{"formula": "tetragonal ScTaO₄", "sg": "I4̄m2, No. 119", "xc": "DFT-PBEsol", "direction-averaged hole mass mh (harmonic mean) [m0]": 1.754, "shear modulus (VRH average) [GPa]": 55.44, "E_VRH [GPa]": 150.6, "single-crystal elastic constant C11 [GPa]": 399.3, "single-crystal elastic constant C12 [GPa]": 102.1}
{"formula": "cubic LiZrRhSn", "sg": "F4̄3m, No. 216", "xc": "LDA (VWN)", "direction-averaged hole mass mh (harmonic mean) [m0]": 0.931}
{"formula": "monoclinic NaTlCdS₂", "sg": "C2/m, No. 12", "xc": "DFT-r2SCAN", "direction-averaged hole mass mh (harmonic mean) [m0]": 0.497, "shear modulus (VRH average) [GPa]": 12.28, "E_VRH [GPa]": 32.01, "Poisson's ratio νH in the Hill approximation": 0.304, "longitudinal sound speed in the polycrystalline material [km/s]": 2.910}
{"formula": "Ca6SeTe5", "sg": "C2/m", "xc": "r2SCAN+D3(BJ)-ATM", "direction-averaged hole mass mh (harmonic mean) [m0]": 0.360}
{"formula": "rhombohedral Cu₆SnWSeS₇", "sg": "R3m, No. 160", "xc": "DFT-r2SCAN", "direction-averaged hole mass mh (harmonic mean) [m0]": 0.452, "maximum phonon frequency at Γ (simulation cell) [1/cm]": 438.2, "mixing enthalpy with respect to F4̄3m Cu₆SnWSe₈ and F4̄3m Cu₆SnWS₈ [meV/atom]": 0.553}
{"formula": "LaYO2BrI", "sg": "Imm2", "xc": "SCAN+rVV10", "direction-averaged hole mass mh (harmonic mean) [m0]": 0.860, "mixing enthalpy with respect to P4mm Y₂O₂BrI and P4mm La₂O₂BrI [meV/atom]": 13.68}
{"formula": "rhombohedral ScAuO₂", "sg": "R3̄m, No. 166", "xc": "vdW-DF2", "direction-averaged hole mass mh (harmonic mean) [m0]": 0.539, "shear modulus (VRH average) [GPa]": 44.04, "E_VRH [GPa]": 118.2, "single-crystal elastic constant C11 [GPa]": 193.9, "single-crystal elastic constant C12 [GPa]": 62.91}
{"formula": "orthorhombic MgZn₄S₄Se", "sg": "Imm2, No. 44", "xc": "DFT-PBEsol", "direction-averaged hole mass mh (harmonic mean) [m0]": 0.435, "shear modulus (VRH average) [GPa]": 28.77, "E_VRH [GPa]": 76.07, "Poisson's ratio νH in the Hill approximation": 0.322, "longitudinal sound speed in the polycrystalline material [km/s]": 5.232}
{"formula": "NbRhPb", "sg": "F-43m", "xc": "DFT-PBEsol", "direction-averaged hole mass mh (harmonic mean) [m0]": 0.428, "shear modulus (VRH average) [GPa]": 55.72, "E_VRH [GPa]": 149.9, "single-crystal elastic constant C11 [GPa]": 237.9, "single-crystal elastic constant C12 [GPa]": 123.0}
{"formula": "SrLa2TiO6", "sg": "R-3", "xc": "DFT (LDA)", "direction-averaged hole mass mh (harmonic mean) [m0]": 1.558}
{"formula": "tetragonal ordered PbS₀.₂Se₀.₈", "sg": "I4/mmm, No. 139", "xc": "WC", "remark": "doubtful: the gap is so narrow that the bands may be inverted", "direction-averaged hole mass mh (harmonic mean) [m0]": 0.114}
{"formula": "cubic Sr₄Zr₃PbO₁₂", "sg": "Im3̄m, No. 229", "xc": "DFT-PBEsol", "remark": "doubtful", "direction-averaged hole mass mh (harmonic mean) [m0]": 1.248}